First-principles data

| compound | symmetry | system | functional | remark | result |
|---|---|---|---|---|---|
| gas-phase reaction AsH2(OEt) → AsH + EtOH | - | - | CCSD(T)//PBE0-D3(BJ) | not checked against measurements; the products need a change of spin | activation enthalpy at 298 K (one step) 208.5 kJ/mol |
| diamond cubic Si | - | $\mathrm{O_{i}}$-$\mathrm{N_{Si}}$ associate, lowest-energy configuration for each charge state | DD-r2SCAN | - | relaxation volume (charge 0) -7.1 Å³; slope of the formation energy with tensile biaxial strain in the (001) plane (charge 0, minimum over orientations) 46 meV/%; slope of the formation energy with tensile biaxial strain in the (001) plane (charge 0, maximum over orientations) 69 meV/%; slope of the formation energy with tensile strain under uniaxial stress along [110] (charge 0, minimum over orientations) -95 meV/%; slope of the formation energy with tensile strain under uniaxial stress along [110] (charge 0, maximum over orientations) 138 meV/% |
| self-trapped holes (a peroxide at charge +2) in amorphous In-Ga-Zn oxide (In:Ga:Zn = 2:1:1) | - | mean over sites at the top of the valence band | HSE06 (relaxed in HSE06) | a learned potential made the glass; not checked against measurements, and a related check on crystals missed | effective correlation energy U -0.66 eV |
| yttrium-doped wurtzite GaN (25% of cation sites) | - | zero external stress, single Ga$_{36}$Y$_{12}$N$_{48}$ SQS cell, lowest-lying free (unconstrained) switching path found, 48-f.u. cell | r2SCAN+rVV10 | not checked against measurements | switching barrier 87.0 meV per formula unit |
| SiH$_{2}$CH$_{3}$* → SiHCH$_{3}$* + H* on Mo(110) | - | - | RPBE//rev-vdW-DF2 | - | activation barrier from the adsorbed reactant 0.07 eV |
| decomposition of surface-bound N$_{2}$ to 2 surface-bound nitrogen atoms on the Rh(211) facet | - | - | r2SCAN+rVV10//rev-vdW-DF2 | not checked against measurements; the slab's lower magnetic state isn't used | reaction energy (each species adsorbed separately) -0.65 eV |
| single antimony atom on the (110) face of tungsten | - | without surface reaction | PBEsol | the same calculation in r2SCAN+rVV10 missed its lab check | binding energy against the free atom (positive if bound) 5.05 eV |
| gas-phase dissociative electron attachment e⁻ + SnH2Et → SnH2 + C2H5⁻ | - | - | CCSD(T)//ωB97X-D3(BJ) | not checked against measurements | thermochemical threshold energy at 0 K 1.77 eV |
| Ru(0001)-supported Zn5 cluster | - | lowest-energy structure found, unreacted with the surface | RPBE | the same calculation in r2SCAN+rVV10 missed its lab check; a larger cell may hold a lower, longer shape | binding energy per atom against isolated adatoms (positive if bound) 0.03 eV; energy to detach one atom as an isolated adatom 0.10 eV; energy per atom relative to the bulk metal -0.52 eV; binding energy per atom against free atoms (positive if bound) 1.26 eV; energy to split into adsorbed clusters of 3 and 2 atoms 0.18 eV |
| bare m-HfO$_{2}$($\bar{1}$11) | - | reaction Hf(NEtMe)4 → Hf(NEtMe)3* + NEtMe* (dissociative adsorption), 1.31 nm² supercell | ωB97M-V//r2SCAN+rVV10 | r2SCAN+rVV10 missed its lab check on barriers; a higher saddle may lie on the way; a lower path may exist; a more strongly bound state lies off this path; crowded by its periodic images; the saddle covers only a later part of the step | activation barrier (from the adsorbed state) 0.74 eV; overall barrier (largest rise from any state to a later one) 0.74 eV |
| am-InGaZnO$_{4}$ | - | O atom (bonded to 3 In and 1 Zn at 2.06 to 2.41 Å), pristine structure from quench run 1 | LAK on r2SCAN geometries | such values missed their lab check; a learned potential made the glass; the sign means little, as η is near 1 | quadrupole coupling C_Q of ¹⁷O 1.86 MHz |
| non-crystalline SiO$_{2}$ with 4.1 surface OH groups per square nanometer | - | reaction [C2H3O2]* + Mo(NtBu)2(NMe2)2 → NMe2* + [C2H3O2]Mo(NtBu)2(NMe2) (Mo(NtBu)2(NMe2)2 = bis(tert-butylimido)bis(dimethylamido)molybdenum) at a full inhibitor layer of acetic acid (bound by AcOH + OH* → C2H3O2* + H2O; 3.4 per nm²), less one molecule per cell,, 1.45 nm² supercell, gas pressure 10 Pa | transition-state theory on rev-vdW-DF2//r2SCAN+rVV10 | not checked against measurements; an unconfirmed saddle; one patch of a glass that a learned potential made; the separated products may be too high; the slab has a lower form; with estimated vibrations | log10 of the net rate per site in s⁻¹, ignoring competing reactions (150 °C) -5.9; log10 of the net rate per site in s⁻¹, ignoring competing reactions (250 °C) -5.5; log10 of the net rate per site in s⁻¹, ignoring competing reactions (350 °C) -5.1 |
| transformation of surface-bound Ti(NH$_{2}$)F$_{3}$ into surface-bound Ti(HF)(NH)F$_{2}$ on the nitrogen/titanium-terminated (100) face of TiN | - | - | harmonic transition-state theory on rev-vdW-DF2 | this method missed its lab check on barriers | log10 of the forward rate constant in s⁻¹ (200 °C) -14.2; log10 of the forward rate constant in s⁻¹ (300 °C) -9.1; log10 of the forward rate constant in s⁻¹ (400 °C) -5.6; log10 of the backward rate constant in s⁻¹ (300 °C) 10.8 |
| the aqueous cleavage of the Si-O bond of Si(OPO(OH)2)(OSiH3)2-OSiH3 (a cluster model of SiO2) by OH⁻ | - | 3 further explicit waters, etchant at 1 mol/L, associative path | ωB97M-V/SMD//B3LYP-D4 | this method missed its lab check | gas-phase electronic part of the Gibbs energy barrier at 25 °C 16.8 kJ/mol; continuum solvation part of the Gibbs energy barrier at 25 °C 23.6 kJ/mol; zero-point part of the Gibbs energy barrier at 25 °C -6.8 kJ/mol; thermal enthalpy part of the Gibbs energy barrier at 25 °C -6.1 kJ/mol; entropic (-TΔS) part of the Gibbs energy barrier at 25 °C 16.8 kJ/mol |
| thermal ALD of RhAl on Al/Rh-terminated RhAl(110) from [RhCl(PF3)2]2, then AlH3(N(CH3)3) | - | doses: 10 Pa for 2 s then 100 Pa for 10 s, with 5 s purges | a mean-field microkinetic model on RPBE//rev-vdW-DF2 (worse than guessing on published processes) | this model missed its lab check; growth from the precursor alone may be false; unlimited, CVD-like growth from an endless supply of gas, off the film's composition; the amount may depend on the film's assumed reach; the co-reactant alone keeps depositing its own metal | net Al growth per cycle (200 °C) 19000 atoms/nm²; net Rh growth per cycle (200 °C) 40 atoms/nm²; net Al growth per cycle (300 °C) 1.4e+06 atoms/nm²; net Rh growth per cycle (300 °C) 40 atoms/nm² |
| isolated system of one neutral technetium atom and one neutral ruthenium atom | - | sign convention: + for a positive Ru end, state: lowest found | scalar-relativistic r2SCAN | - | dipole moment (1.3 Å apart) -0.45 D; dipole moment (1.4 Å apart) -0.55 D; dipole moment (1.5 Å apart) -0.49 D; dipole moment (1.6 Å apart) -0.42 D; dipole moment (1.8 Å apart) -0.32 D; dipole moment (2 Å apart) -0.04 D |
| wurtzite AlN co-doped with Ca (33.3% of cation sites) and Ta (16.7% of cation sites) | - | fully relaxed, single Al$_{24}$Ca$_{16}$Ta$_{8}$N$_{48}$ SQS, single domain | PBEsol | the same calculation in r2SCAN+rVV10 missed its lab check; functionals disagree widely | piezoelectric constant d33,f of a clamped film (along c) 19.10 pm/V |
| a-InGaZnO (In:Ga:Zn = 5:1:3) | - | In atom (with a share of the trapped electrons; neighbours O at 2.12, 2.13, 2.14 and 2.19 Å; nearest metal In at 3.02 Å; 1.69 Å from the defect) at an O vacancy (charge 0; the missing O was bonded to 4 In; nearest metals In at 1.7 Å, In at 1.9 Å, In at 2.1 Å, In at 2.6 Å and Zn at 3.2 Å) | HSE06 ΔSCF on r2SCAN geometries | not checked against measurements; a learned potential made the glass; it may ionize in a larger cell | core-level In 3d binding-energy shift (relative to its element's mean in the defect-free film) -0.49 eV |
| gas-phase reaction Ti(NEtMe)4 + NH3 → Ti(NH2)(NEtMe)3 + HNEtMe | - | - | PBE0-D3(BJ) | not checked against measurements; the barrier from the reactants' complex may be much higher | activation enthalpy at 298 K (one step, from separated reactants) 45.6 kJ/mol; activation entropy at 298 K and 1 bar (one step, from separated reactants) -182 J/(mol K) |
| reaction Ir(CH2CHCHCH2)(Cp)* → Ir(CH2CHCHCH2)* + (Cp)* on Ir(211) | - | - | rev-vdW-DF2 | this method puts whole depositions too far uphill | reaction energy (each species adsorbed separately) -1.84 eV |
| the aqueous half-reaction [MoO2F(OH)(H2O)2] + H⁺ + e⁻ ⇌ [MoOF(OH)2(H2O)2] | - | - | r2SCAN-D4/SMD//B3LYP-D4 with 12 explicit outer waters | the method's mean absolute error on like measurements is 0.30 V | standard reduction potential vs SHE -0.11 V |
| Pca2₁ Hf$_{0.5}$Zr$_{0.5}$O$_{2}$ with 6.25% Ga on cation sites, compensated by vacancies on 1.56% of O sites | - | (001) thin film under -1% epitaxial strain, equal biaxial, one Hf$_{15}$Zr$_{15}$Ga$_{2}$O$_{63}$ SQS supercell, single-domain, Cartesian 1 along the longest lattice vector of the polar cell, 3 along +P with fluorite as the zero of polarization | r2SCAN+rVV10 | - | clamped-ion piezoelectric constant e33 0.60 C/m²; internal-strain part of the piezoelectric constant e33 -1.46 C/m²; clamped-ion elastic constant C33 454 GPa |
| zincblende Si$_{0.5}$Ge$_{0.5}$ | F$\bar{4}$3m | $\mathrm{Mn_{Si}}$ center, alloy with ordered site occupancy, spin-only moment 3 μ_B at charge state 0, 4 μ_B at charge state -1 | HSE06 | may be a broken-symmetry spin state; from an extrapolated curve; such barriers missed their lab check, and real ones can be far lower | classical capture barrier from the configuration-coordinate curves (electron capture at charge 0) 1.28 eV |
| wurtzite-phase GaN(0001) layer between two tungsten (110) contacts held at the same potential | - | 8 cation planes thick, bcc W strained to fit the film, single domain, planes counted from the interface that the polarization points away from | r2SCAN+rVV10 | not checked against measurements; an interface reacted | out-of-plane polar cation-anion offset in cation plane 7 0.65 Å; out-of-plane polar cation-anion offset in cation plane 8 0.71 Å |